We ran HSE03 on the (010) surface of Au4InSn2 in Pbam (15.6 Å film) and found that its density of states within about 0.2 eV of the Fermi energy is 0.295 states/eV per atom.
We ran mBEEF on the (100) surface plane of TiRh2Al in I4/mmm (thickness t = 8.2 Å) and found that its density of states within about 0.2 eV of the Fermi energy is 0.673 states/eV per atom.
We ran BEEF-vdW on the (110) surface plane of TiPd2Zn3 in P4mm (thickness t = 9.0 Å) (remark: doubtful) and found that its density of states within about 0.2 eV of the Fermi energy is 0.603 states/eV per atom.
When the (100) surface of Pt2Ni in I4/mmm (5.4 Å film) is calculated with GGA-PBEsol, the density of states within about 0.2 eV of the Fermi energy is 1.633 states/eV per atom, the electron spin polarization in an energy window around E_F is -46.99 % and the maximum local spin moment is 0.946 Bohr magnetons.
When the (11-20) surface of TaSnSe2 in P-6m2 (5.1 Å film) is calculated with r2SCAN+SOC (remark: doubtful), the density of states within about 0.2 eV of the Fermi energy is 0.544 states/eV per atom.
We ran GGA-PBEsol on the (11-20) surface plane of Hf2C in R-3m (thickness t = 8.1 Å) (remark: doubtful: the average over energy may be far from the value at the Fermi level itself, and can even change the other way) and found that its density of states within about 0.2 eV of the Fermi energy is 0.744 states/eV per atom.
When the (110) surface of Hf2CN in P4/nmm (11.4 Å film) is calculated with r2SCAN+SOC, the density of states within about 0.2 eV of the Fermi energy is 0.184 states/eV per atom.
When the (100) surface plane of Co2NiB in I-4 (thickness t = 8.4 Å) is calculated with r²SCAN, the density of states within about 0.2 eV of the Fermi energy is 0.581 states/eV per atom, the electron spin polarization in an energy window around E_F is -41.11 % and the maximum local spin moment is 1.943 Bohr magnetons.
We ran r²SCAN on the (001) surface of HfTaSi in I4/mmm (7.2 Å film) and found that its density of states within about 0.2 eV of the Fermi energy is 0.547 states/eV per atom.
When the (010) surface plane of Sr3In4Al2 in C2/m (thickness t = 4.9 Å) is calculated with HISS, the density of states within about 0.2 eV of the Fermi energy is 0.419 states/eV per atom.
When RbCuTe3 in C2/c is calculated with r2SCAN+SOC (remark: doubtful), the density of states within about 0.2 eV of the Fermi energy is 0.278 states/eV per atom.
We ran BEEF-vdW on the (100) surface plane of La3Mn2N5 in Immm (thickness t = 7.2 Å) (remark: not the ground state) and found that its density of states within about 0.2 eV of the Fermi energy is 0.388 states/eV per atom, its electron spin polarization in an energy window around E_F is 22.65 % and its maximum local spin moment is 2.631 Bohr magnetons.
We ran GGA-PBEsol on the (110) surface of SrHfPd2 in P4/mmm (7.2 Å film) and found that its density of states within about 0.2 eV of the Fermi energy is 0.575 states/eV per atom.
We ran HSEsol+SOC on a (100) slab of CaAu2GaAl (≈8 Å thick, Al → In substitution at the outermost Al sites) and found that its density of states within about 0.2 eV of the Fermi energy is 0.432 states/eV per atom.
We ran TASK on the (100) surface plane of BaRuIrGe2 in I-4m2 (thickness t = 4.3 Å) (remark: doubtful) and found that its density of states within about 0.2 eV of the Fermi energy is 0.800 states/eV per atom.
We ran r2SCAN+rVV10 on IrNi in I41/amd and found that its density of states within about 0.2 eV of the Fermi energy is 1.067 states/eV per atom and its Fermi-surface average of v_F is 3.525 10⁵ m/s.